When amorphous In-Zn oxide (In:Zn = 1:5) (defect-free, quenched sample 6) is calculated with LAK ΔSCF on r2SCAN geometries (remark: such values missed their lab check; a learned potential made the glass), the shift in the average binding-energy separation (O 1s minus In 3d) with respect to crystalline In2O3 is 0.04 eV and the shift in the average binding-energy separation (O 1s minus Zn 2p) with respect to crystalline ZnO is -0.57 eV.
We ran r2SCAN ΔSCF on a-InZnO (In:Zn = 2:1) (sample 8, generated by quenching, no defect introduced) (remark: such values missed their lab check; a learned potential made the glass) and found that its shift in the average binding-energy separation (O 1s minus In 3d) with respect to crystalline In2O3 is -0.05 eV and its shift in the average binding-energy separation (O 1s minus Zn 2p) with respect to crystalline ZnO is -0.42 eV.